We ran HISS on Si on Ga's site with added H near the interface of Al2O3 on GaN(0001) (3.5 Å from the Al₂O₃/Ga-face GaN(0001) interface (interface 1), on the GaN side) (remark: one site in one model; not checked against measurements) and found that its binding energy with respect to free atomic hydrogen for a Fermi level at the GaN conduction-band edge (positive means favourable) is 1.58 eV.

When an S-vacancy–H complex near the interface of h-BN on a single MoS₂ layer (defect depth 1.5 Å from interface 1, host monolayer MoS₂) is calculated with r²SCAN+rVV10 (remark: one site in one model; the defect moves or rebonds away from this site; includes a wider rearrangement of the stack; not checked against measurements), the energy released on binding a free H atom, with the defect in charge state 0 both before and after is 2.70 eV, the binding energy (positive if bound) relative to a free H atom, Fermi level at the VBM of monolayer MoS₂ is 3.30 eV and the energy released on binding a free H atom, Fermi level at the middle of the monolayer MoS₂ band gap is 2.70 eV.

When H-decorated O vacancy near the interface of amorphous Al₂O₃ on amorphous In₃GaZn₂O₈ (1.3 Å deep in a-Al₂O₃, measured from interface 1) is calculated with HISS (remark: one site in one model; the defect moves or rebonds away from this site; a lower state of another sort isn't counted; a lower structure may be missing; the passivant doesn't stay bonded at the defect; includes a wider rearrangement of the stack; not checked against measurements), the energy gain on capture of a free H atom (positive if bound), Fermi level at the a-In₃GaZn₂O₈ valence band maximum is 6.06 eV, the Eb(H) at EF = midgap of a-In₃GaZn₂O₈ (vs. free H atom, Eb > 0 means bound) is 4.47 eV and the binding energy with respect to atomic H (positive = exothermic binding) at EF = EC of amorphous In₃GaZn₂O₈ is 2.87 eV.

We ran HISS on (V_O + H) near the interface of β-Ga₂O₃(2̄01) with overlying amorphous Al₂O₃ (0.7 Å deep in a-Al₂O₃, measured from interface 2) (remark: one site in one model; not checked against measurements) and found that its energy released on binding a free H atom, with the defect in charge state +1 both before and after is 3.54 eV and its binding energy (positive if bound) relative to a free H atom (Fermi level at the CBM of β-Ga2O3) is 2.65 eV.

When C on Si's site with added H near the interface of nitrided SiO2 on the polar faces of 4H-SiC (0.7 Å into the 4H-SiC from interface 1, the Si face, (0001), of 4H-SiC against nitrided SiO2) is calculated with HISS (remark: one site in one model; the passivant doesn't stay bonded at the defect; not checked against measurements), the energy released on binding a free H atom, with the defect in charge state +1 both before and after is 3.95 eV, the energy released on binding a free H atom, with the defect in charge state 0 both before and after is 3.00 eV, the BE vs. free H atom (EF at 4H-SiC VB edge, positive = bound) is 3.95 eV and the energy gain on capture of a neutral H atom from vacuum (Fermi level at the centre of the 4H-SiC gap, positive if exothermic) is 3.00 eV.

When C on O's site with added H near the interface of amorphous Al2O3 on amorphous InGa3Zn2O8 (5.9 Å into the amorphous InGa3Zn2O8 from interface 1) is calculated with HISS (remark: one site in one model; includes a wider rearrangement of the stack; an unsure charge correction; not checked against measurements), the binding energy with respect to atomic H (positive = exothermic binding) at EF = EC of amorphous InGa₃Zn₂O₈ is 2.56 eV.

When an O vacancy with added H near the interface of monoclinic HfO2(001) on amorphous SiO2 (0.2 Å into the monoclinic HfO2 from interface 1) is calculated with HISS (remark: one site in one model; the defect moves or rebonds away from this site; includes a wider rearrangement of the stack; its depth differs with its charge; not checked against measurements), the energy released on binding a free H atom, with the defect in charge state +1 both before and after is 4.51 eV and the energy released on binding a free H atom, with the defect in charge state 0 both before and after is 1.92 eV.

When a V_O–H pair near the amorphous HfO₂/1L WS₂ heterointerface (1.1 Å deep in a-HfO₂, measured from interface 1) is calculated with HSE06+D3(BJ) (remark: one site in one model; the defect moves or rebonds away from this site; a lower structure may be missing; the passivant doesn't stay bonded at the defect; includes a wider rearrangement of the stack; not checked against measurements), the binding energy (positive if bound) relative to a free H atom, Fermi level at the VBM of monolayer WS₂ is 4.22 eV and the energy released on binding a free H atom, Fermi level at the middle of the monolayer WS₂ band gap is 3.18 eV.

When H-decorated O vacancy near the interface of amorphous La₂O₃ on amorphous SiO₂ (2.4 Å deep in a-La₂O₃, measured from interface 1) is calculated with HSE06 (remark: one site in one model; not checked against measurements), the energy released on binding a free H atom, with the defect in charge state +1 both before and after is 3.36 eV and the energy released on binding a free H atom, with the defect in charge state 0 both before and after is 3.16 eV.

We ran HSE06 on an O vacancy with added H near the interface of amorphous Hf0.5Zr0.5O2 on amorphous SiO2 (0.3 Å into the amorphous Hf0.5Zr0.5O2 from interface 1) (remark: one site in one model; a lower structure may be missing; not checked against measurements) and found that its Eb(H) at EF = midgap of a-Hf₀.₅Zr₀.₅O₂ (vs. free H atom, Eb > 0 means bound) is 2.60 eV.

We ran HISS on N occupying a lattice site of Si with additional H near the interface between a film of HfO₂ and its Si(001) substrate (d = 8.2 Å into Si, interface 2: lower Si(001)/HfO₂) (remark: one site in one model; the passivant doesn't stay bonded at the defect; not checked against measurements) and found that its energy released on binding a free H atom, with the defect in charge state 0 both before and after is 2.96 eV, its energy gained on binding a free hydrogen atom when the Fermi level lies at the valence band maximum of silicon is 2.51 eV, its H detachment energy to a free atom (electron chemical potential at Si midgap, positive if bound) is 2.96 eV and its binding energy referenced to a single H atom in vacuum (n-type limit with EF at the Si CBM, positive for exothermic binding) is 2.86 eV.

We ran HSE06 on an O vacancy with added H near the interface of Al₂O₃ on InAs(001) terminated by In (0.4 Å into the amorphous Al2O3 from interface 1, the upper cation-terminated (001) face of InAs against Al2O3) (remark: one site in one model; includes a wider rearrangement of the stack; not checked against measurements) and found that its energy released on binding a free H atom, with the defect in charge state +1 both before and after is 2.96 eV.